Computed values

| compound | system | functional | remark | result |
|---|---|---|---|---|
| clean tungsten (110) surface | reaction Ru(tmm)(CO)3 → Ru(tmm)(CO)2* + CO* (Ru(tmm)(CO)3 = tricarbonyl(trimethylenemethane)ruthenium) at a full inhibitor layer of 3-hexyne (bound by hexyne → C6H9* + ½ H2; 3.4 per nm²), 1.48 nm² cell | optB88-vdW//r2SCAN+rVV10 | not checked against measurements | reaction energy with the products still adsorbed, referenced to the separated reactants -0.01 eV |
| tetragonal STO | V_Sr defect, charge -1, spin 1/2, about C1 symmetry, nucleus: O with 2 Ti at 1.89 to 2.06 Å and 2 Sr at 2.64 to 2.74 Å, 2.71 Å from the atom with the most spin, mean of 2 alike | HSE06 | this charge is never the stable one; some of the distortion may be the host's own | ¹⁷O HFC principal value Aii (lowest in magnitude) 0.75 MHz; intermediate-magnitude principal value of the ¹⁷O hyperfine tensor 0.85 MHz; principal component of A(¹⁷O) with the largest absolute value -20.6 MHz; core correction A1c to the ¹⁷O Fermi-contact hyperfine coupling 6.08 MHz |
| solute B at the Σ11 (332) [11̄0] symmetric tilt boundary of a bcc Mo bicrystal | interstitial, 1.07 solute atoms per nm² | PBEsol + Landauer transport | the same calculation in r2SCAN missed its lab check on pure metals' clean boundaries; may not be converged | excess specific resistance relative to the clean boundary -0.032 fΩ m²; specific resistance 0.853 fΩ m²; ⟨R⟩, average electron reflection probability 51.6 %; Landauer G/A 0.6042 ×10¹⁵ S/m² |
| Si₄₀O₇₀ model of amorphous SiOₓ with x = 1.75 | one Ar atom, at one cell's bottleneck, in a ring of 7 Si and 6 O atoms, centred 2.17 Å from the nearest atom of the undisturbed glass, closest contact Ar to O 2.62 Å, at the transition state | r2SCAN+rVV10 | the glass is a bond-switching model | harmonic wavenumber ν̃ of the highest-frequency guest mode in a rigid glass matrix 260 cm⁻¹; ω_harm of the guest (2nd highest mode, fixed host) 180 cm⁻¹ |